Calculated properties

AgZnInSe3 (Cm) by HSE06 with spin-orbit coupling where it matters, at 300 K → hole density-of-states effective mass (HSE06) 1.68 m0
La2S3 (Pnma) by HSE06 with spin-orbit coupling where it matters, at 300 K → hole density-of-states effective mass (HSE06) 0.96 m0
Ag2ZnGeTe3Se (Cm) by HSE06 with spin-orbit coupling where it matters, at 300 K → hole density-of-states effective mass (HSE06) 0.31 m0
PrLuSe3 (Cmcm) by HSE06 with spin-orbit coupling where it matters, at 300 K (remark: without spin-orbit coupling) → hole density-of-states effective mass (HSE06) 0.65 m0
monoclinic ZnAs2 by HSE06 with spin-orbit coupling where it matters, at 300 K → hole density-of-states effective mass (HSE06) 0.87 m0
Cu2In2Te3S (C2) by HSE06 with spin-orbit coupling where it matters, at 300 K → hole density-of-states effective mass (HSE06) 0.43 m0
MgHg2CdS4 (I-42m) by HSE06 with spin-orbit coupling where it matters, at 300 K → hole density-of-states effective mass (HSE06) 1.65 m0
ZnBe2Te3 (Cc) by HSE06 with spin-orbit coupling where it matters, at 300 K → hole density-of-states effective mass (HSE06) 0.62 m0
BaBiSe3 (P212121) by HSE06 with spin-orbit coupling where it matters, at 300 K → hole density-of-states effective mass (HSE06) 1.53 m0
Cd2ZnSe3 (Imm2) by HSE06 with spin-orbit coupling where it matters, at 300 K → hole density-of-states effective mass (HSE06) 0.66 m0
CdZn4Se5 (I-4m2) by HSE06 with spin-orbit coupling where it matters, at 300 K → hole density-of-states effective mass (HSE06) 0.65 m0
SiTe (R3m) by HSE06 with spin-orbit coupling where it matters, at 300 K → hole density-of-states effective mass (HSE06) 0.44 m0